DFT-r2SCAN run on Ag4F7Rh (C2/m) finished: electron band mass = 0.83 m0